| formula | symmetry | system | method | remark | result |
|---|---|---|---|---|---|
| rhombohedral BaTiO3 | - | P substitutional on Ti (PTi) | DD-RSH-CAM | this charge state isn't settled | nearest-neighbor P-O distance (charge state +1) 1.52 angstrom; distance of the P atom from the lattice site, charge +1 0.53 angstrom; nearest-neighbor P-O distance (charge state 0) 1.52 angstrom; distance of the P atom from the lattice site, charge 0 0.51 angstrom |
| cubic InP | F-43m | Sb substitutional on In (SbIn), energetically preferred configuration in each charge state | r2SCAN | - | V_rel (q = +1, E_F = VBM) 8.9 Å^3; ΔV_rel (q = +1, E_F = E_C) 22.6 Å^3; linear strain dependence of the formation energy under in-plane biaxial tension on (001), defect charge +1, Fermi level pinned at the valence band edge -34 meV/%; strain coefficient of the formation energy for uniaxial stress along [110], tension positive, charge state q = +1, E_F = VBM -17 meV/% |
| single Pb atom on free-standing monolayer 1H-MoTe2 with a single Mo vacancy | - | - | RPBE on r2SCAN+rVV10 geometries | not checked against measurements; a trap on the path costs more to leave; leaving the opening costs more | permeation barrier across the sheet, referenced to the landing site 1.30 eV |
| phosphosilicate glass (P/Si molar ratio 0.125, simulated as Si32P4O74) | - | reaction P-O + H2S → P-SH + H-O of one molecule with one P-O bond, at one 1.59 Å bond picked for a low transition state and for a low product, with the attacked P bonded to 4 O, and the leaving O to 1 P and 1 Si at an angle of 136° to the bond, at the transition state | r2SCAN+rVV10 | the glass is a bond-switching model; other bonds change too; the highest of 2 saddles; a higher saddle may lie on the way | QTAIM charge of the attacked P center 3.34 e; AIM charge on the departing oxygen atom -1.53 e; Bader charge of the molecule-derived S -0.31 e; Bader effective charge of the H atom that undergoes transfer 0.68 e |
| VC | Fm-3m | in tension along [111], other stresses relaxed | r2SCAN | run without spin, though a magnetic state lies lower at the highest stress | true stress at 1% tensile strain 5.08 GPa; true stress at 2.5% tensile strain 12.7 GPa; true stress at 5% tensile strain 24.8 GPa; true stress at 7.5% tensile strain 36.0 GPa |
| Mo(acac)3* → Mo(CH3C(O)CC(CH3)O)(acac)2* + H* on Si-modified Mo(110) (Si coverage 11.4 nm⁻²) | - | 1.75 nm² cell, acac: acetylacetonate | harmonic transition-state theory on RPBE//rev-vdW-DF2 | may be too fast, as any rise to the separated fragments isn't counted; the reactant is unbound in this method, so this means little | decadic logarithm of the forward rate coefficient in s⁻¹ at 200 °C 6.8; decadic logarithm of the forward rate coefficient in s⁻¹ at 300 °C 7.9; decadic logarithm of the forward rate coefficient in s⁻¹ at 400 °C 8.7 |
| atomic F adsorbed on Si-terminated MnP-type RhSi(011) (axes b < a < c) precovered with 15.2 Si per nm² | - | 1.58 nm² cell | rev-vdW-DF2 | this method missed its lab check on clean surfaces | energy of adsorption (negative = exothermic) -5.48 eV; ΔE_ads relative to the clean surface (positive = weaker adsorption) 0.01 eV |
| (-111)-oriented monoclinic HfO2 after surface hydroxylation (2.3 × 10¹⁴ terminal and 2.3 × 10¹⁴ bridging OH groups/cm²) | - | C atom (in C8H10O2Ru; bonded to 3 C and Ru; one of 2 alike) of the adsorbed product of the step Ru(dmbd)(CO)3 → Ru(dmbd)(CO)2* + CO (dmbd = 2,3-dimethylbutadiene), surface coverage 0.76 nm⁻² | HSE06 ΔSCF on r2SCAN+rVV10 geometries | not checked against measurements; the product may have lower forms | core-level C 1s binding-energy shift (relative to C bonded to 3 C and Ru in gaseous Ru(dmbd)(CO)3) -1.08 eV |
| reduced-density amorphous InGaZnO4 (ρ = 4.75 g cm⁻³) | - | O atom (bonded to 1 In, 1 Ga and 1 Zn; 2.84 Å from the defect) at an O vacancy (charge +2; the missing O was bonded to 2 Ga and 2 Zn; nearest metals Ga at 1.7 Å, Zn at 2.1 Å, Ga at 2.5 Å, Zn at 2.7 Å and Ga at 3.1 Å) | LAK on r2SCAN geometries | such values missed their lab check; a learned potential made the glass; includes a lasting rearrangement of the glass | ¹⁷O NMR quadrupolar coupling parameter C_Q 3.78 MHz |
| amorphous multicomponent oxide with In, Ga and Zn cations in a mole ratio of 5:1:6 | - | In atom (bonded to 5 O; 3.96 Å from the defect) at interstitial H (charge +1; as a hydroxyl; nearest metals Zn at 2.4 Å, Zn at 2.4 Å, In at 2.6 Å, Ga at 2.7 Å and In at 2.9 Å) | LAK on r2SCAN geometries | such values missed their lab check, which had only other elements; a learned potential made the glass | ¹¹⁵In quadrupole coupling C_Q (eQV_zz/h) 135 MHz |
| V_Ga near the SiO2/Al0.25Ga0.75N interface on the polar faces of Al0.25Ga0.75N | - | 3.9 Å into the Al0.25Ga0.75N from interface 2, the N face, (000-1), of Al0.25Ga0.75N against SiO2, at a site bonded to 4 N, Fermi level at the VBM of Al0.25Ga0.75N, against α-Ga | HSE06 | one site in one model; the defect moves or rebonds away from this site; a hybrid's energy for a metal is a doubtful reference; not checked against measurements | formation energy (q = +2) 4.90 eV |
| SiH(GeH3)(OH)-H + CH3CO3H reaction in water (Si-H bond oxidation, SiGe cluster model) | - | reactants plus 3 explicit H2O, etchant conc. 1 M, multistep oxidative route | LC-ωPBE-D3(BJ)/SMD//B3LYP-D4 | this method missed its lab check | ΔG(separated reactants → reactant complex) at 25 °C 16.4 kJ mol⁻¹; G_rel of the 1st intermediate (adduct, T = 25 °C, referenced to separated reactants) 68.4 kJ mol⁻¹; free energy of intermediate 2 (an adduct) with respect to the isolated reactants at 25 °C 35.1 kJ mol⁻¹; Gibbs energy of the third transition state relative to the separated reactants (H-O forms, Si-H breaks, O-O breaks and 3 H transfers, 25 °C) 123.4 kJ/mol; free energy of the product complex with respect to the isolated reactants at 25 °C -433.4 kJ mol⁻¹ |
| amorphous gallium zinc oxide with an atomic Ga:Zn ratio of 1:5 | - | O atom (neighbours Zn at 1.83 Å (which has 3 O), Zn at 1.89 Å (5 O), Zn at 1.94 Å (4 O); 3.22 Å from the defect) at an O vacancy (charge +2; the missing O was bonded to 4 Zn; nearest metals Zn at 2.3 Å, Zn at 2.7 Å, Zn at 2.8 Å, Zn at 3.4 Å and Zn at 3.7 Å) | LAK with a full core hole on r2SCAN geometries | such values missed their lab check; a learned potential made the glass | change in oxygen K-edge X-ray absorption onset energy from that of the same atom without the defect -0.99 eV; defect-induced shift of the same atom's O K-edge absorption centroid -0.23 eV |
| amorphous In-Zn oxide (In:Zn = 1:2) | - | Zn atom (bonded to 4 O at 1.88 to 2.07 Å), defect-free, quenched sample 4 | LAK on r2SCAN geometries | such values missed their lab check; a learned potential made the glass | ⁶⁷Zn quadrupolar coupling constant C_Q 31.0 MHz |
| transition state 3 for aqueous-phase rupture of the Si–N bond by H2PO4⁻ in a Si(OH)F2-NHSiH3 cluster representing silicon nitride | - | 3 further explicit waters, etchant at 1 mol/L, associative path; at this point: Si-N breaks | B3LYP-D4/C-PCM | - | length of the Si–N bond to the leaving group 2.497 angstrom; imaginary frequency magnitude 145 1/cm |
| clean Si(001)-(2×1) surface, ε_xx = ε_yy = +3.0% | - | reaction N (adatom) + Si (top layer) → N (top layer) + Si (adatom) (incorporation of an adatom), 2.51 nm² slab cell | r2SCAN+rVV10 | not checked against measurements; a bare dimer is flat rather than buckled in some state; its electronic state is in doubt; on this stretched face a flat dimer may be lower | ΔE of incorporation (negative = energetically favorable) 0.15 eV |
| AlF3 | - | recoiling Al atom, α-AlF3 structure, bonded to 6 F, 176-atom cell at 0 K, kicked along [0.3 0.7 -1 0.59], 9° from pointing at a bonded neighbour, on a line that passes 0.3 Å from the F atom 1.8 Å ahead | r2SCAN molecular dynamics | - | maximum displacement of the primary knock-on atom after a recoil of 11.9 eV 0.75 angstrom; maximum displacement of the primary knock-on atom after a recoil of 17.2 eV 0.87 angstrom; maximum displacement of the primary knock-on atom after a recoil of 20.6 eV 0.95 angstrom; maximum displacement of the primary knock-on atom after a recoil of 24.8 eV 1.06 angstrom; maximum displacement of the primary knock-on atom after a recoil of 29.7 eV 1.21 angstrom; maximum displacement of the primary knock-on atom after a recoil of 35.7 eV 1.50 angstrom |
| C | Fd-3m | Mg on C's site next to interstitial H, charge +1, spin 1, about C3v symmetry, nucleus: C with 4 C at 1.50 to 1.60 Å and 1 Mg at 1.99 Å, 1.53 Å from the atom with the most spin, mean of 3 alike | DD-PBE0 on HSE06 geometries | - | ¹³C isotropic hyperfine parameter a_iso -5.88 MHz; dipolar part of the ¹³C hyperfine interaction, (A∥ − A_iso)/2 1.10 MHz; integrated spin magnetization in the atom's Voronoi volume 0.005 electrons |
| GaP (F-43m) with Sn on 6.25% of the Ga sites (1.5×10²¹ cm⁻³) | - | periodic array of neutral dopants, at the undoped r2SCAN lattice, no spin-orbit coupling | r2SCAN | not checked against measurements | calculated bandgap of the undoped material 1.848 eV |
| w-AlN | - | complex of a Zn substitutional on Al and a Zn substitutional on Al (ZnAl–ZnAl), charge -1, spin 1/2, about Cs symmetry, nucleus: Al with 4 N at 1.87 to 1.91 Å, 4.36 Å from the atom with the most spin, mean of 2 alike | HSE06 | the isotropic part lacks core polarization | smallest-magnitude principal component of A(²⁷Al) -3.04 MHz; intermediate-magnitude principal value of the ²⁷Al hyperfine tensor -4.68 MHz; largest-magnitude principal value of the ²⁷Al hyperfine tensor -4.88 MHz |
| reaction IrCp(CO)2* → IrCp(CO)* + CO* on Ir(211) precovered with 7.7 NH per nm² | - | simulation cell of 1.82 nm² in the surface plane | rev-vdW-DF2 | - | breaking Ir-C bond distance at the TS 2.45 angstrom; absolute value of the transition-state imaginary frequency, frozen slab 189 1/cm; net adsorbate charge at the transition state from Bader analysis -0.52 e; ZPE(TS) − ZPE(reactant state) -0.04 eV |
| the reaction CH3N(CH)CH2* → CH3NCH2* + CH* on Pt(111) | - | - | rev-vdW-DF2 | this method missed its lab check | transition-state energy relative to the adsorbed reactant 1.31 eV |
| (0001) face of bare titanium | - | ordered monolayer of the amine C6H7N (R-NH2 → RNH2*, R = phenyl), 3.37 molecules/nm², 1 per cell | optB88-vdW on rev-vdW-DF2 geometries | this kind of calculation missed its lab check; r2SCAN+rVV10's magnetism here may be an artefact; such changes were mostly too negative; noisy by about 0.05 eV; a ring has leant over, and binds through its carbons; without spin, though the layer may be magnetic | overlayer-induced change in work function ΔW -1.94 eV |
| Ru at the Σ9 (221)[1-10] symmetric tilt grain boundary in fcc Rh | - | substituting for Rh, 4.62 solute atoms per nm² | PBEsol + Landauer transport | the same calculation in r2SCAN missed its lab check on pure metals' clean boundaries; may not be converged | segregation-induced change in GB specific resistance 0.075 fΩ m²; resistance-area product 0.482 fΩ m²; electron reflection coefficient R (mean) 52.0 %; Landauer conductance per unit cross-sectional area 1.078 ×10¹⁵ S/m² |
| β-Si3N4(0001) with 6.0 OH and 6.0 NH per nm² | - | etch step (*N)SiF3 + HF(g) + H2O(g) → *NH + H2O(g) + SiF4(g) (HF breaking the last Si-N back bond, with H2O as the proton's relay; once the site has reacted with 2 HF), 1.50 nm² cell | transition-state theory on HSE06-D3(BJ)//r2SCAN+rVV10 with a CCSD(T) cluster correction | r2SCAN+rVV10 missed its lab check on barriers; the adsorbed state has already changed a bond; the reference surface relaxed to a lower form; the surface is metastable, as it has a lower form | log10(k/s⁻¹) for barrier crossing from the adsorbed state at 25 °C -14.2; log10(k/s⁻¹) for barrier crossing from the adsorbed state at 250 °C -3.2; log10(k/s⁻¹) for barrier crossing from the adsorbed state at 600 °C 2.7 |
| NbAs | I41md | substrate-free layer, 2.95 nm thick, parallel to the (001) plane, 20 atomic layers thick, inequivalent surfaces, Nb-terminated top covered by an ordered oxygen overlayer at 8.3 atoms nm⁻², T = 300 K, current ∥ the more conductive in-plane ⟨100⟩ axis | r2SCAN | not checked against measurements; for the clean film: magnetic here, unlike the bulk, perhaps spuriously | ballistic conductance normalized to the clean-film value in the same crystallographic direction 0.995 |
| amorphous indium gallium oxide with an atomic In:Ga ratio of 1:5 | - | O atom (bonded to 3 Ga; 2.97 Å from the defect) at an O vacancy holding one H (charge -1; as H on metal; the missing O was bonded to 3 Ga; nearest metals Ga at 1.6 Å, Ga at 1.8 Å, Ga at 2.5 Å, Ga at 3.4 Å and Ga at 3.6 Å) | r2SCAN | such values missed their lab check; a learned potential made the glass; metals trap two of the electrons, and in HSE06 such forms are almost never as stable as charge +1 | ¹⁷O NMR quadrupolar coupling parameter C_Q 4.92 MHz; asymmetry parameter of the nuclear quadrupole interaction 0.47 |
| Mo2C | Pbcn | Au impurity, chemical potentials bounded by the elemental phases or spontaneous vacancy formation, competing compounds not considered | RPBE on r2SCAN geometries | not checked against measurements | Mo-rich equilibrium activation enthalpy of interstitial diffusion, with its most stable site as the zero of energy 4.58 eV; C-rich equilibrium activation enthalpy of interstitial diffusion, with its most stable site as the zero of energy 4.86 eV |
| hexagonal La2O3 | P-3m1 | Ge on La's site next to Ge on La's site, charge -2, on the O site with 4 La at 2.37 to 2.45 Å | r2SCAN | such values missed their lab check, which had only other elements | initial-state La 3d core-level shift ΔE_B with respect to the perfect crystal for the atom at 2.2 Å from the defect centre -0.11 eV; initial-state La 3d core-level shift ΔE_B with respect to the perfect crystal for the atom at 3.3 Å from the defect centre -0.07 eV; initial-state ΔE_B(La 3d), defective minus perfect crystal, for a single atom 3.6 Å from the defect centre (lower signed value of 2 site types there) -0.22 eV; initial-state La 3d core-level binding energy shift relative to the pristine crystal for an atom 3.6 Å from the defect center (higher value of 2 inequivalent site types at that distance) 0.01 eV; initial-state La 3d core-level shift ΔE_B with respect to the perfect crystal for the atom at 4.9 Å from the defect centre -0.16 eV; initial-state La 3d core-level shift ΔE_B with respect to the perfect crystal for the atom at 5.9 Å from the defect centre -0.39 eV |
| reaction HCl + Sc(OH)2(NHScF2(H2O))(H2O) → Sc(OH)2(NH2)(H2O) + ScF2Cl(H2O) in water | - | 1 M in pure H2O, no dissociation, no explicit solvent waters | ωB97M-V/SMD//B3LYP-D4 | checked against only a few measurements | Gibbs free energy of reaction at 25 °C -107.9 kJ mol⁻¹; E_el(products) − E_el(reactants) -99.0 kJ mol⁻¹ |
| 2H-WS2 (P63/mmc) with Cl on 2.08% of the S sites (7.7×10²⁰ cm⁻³) | - | bulk layered crystal, periodic array of neutral dopants, at the undoped r2SCAN+rVV10 lattice, site symmetry 3m, no spin-orbit coupling | LAK on r2SCAN+rVV10 geometries | not checked against measurements; another form is close in energy, and other methods may prefer it; its carriers are neither clearly free nor bound | shift on doping of the fourth-lowest level into which the conduction band edge splits (majority spin) 0.006 eV; spectral weight of the fourth-lowest level into which the conduction band edge splits (majority spin) 25 % |
| second TS of Si-N bond scission by NH3 in aqueous solution (Si(NH2)3-NH2 cluster model of silicon nitride) | - | 3 further explicit waters, etchant at 1 mol/L, associative path; at this point: H transfer | ωB97M-V/SMD//B3LYP-D4 | - | Wiberg bond index (WBI) for the Si-N bond to the departing group 0.55; intrinsic atomic orbital partial charge on the central silicon atom 1.68 e; net atomic charge of the leaving N from IAO population analysis -0.86 e |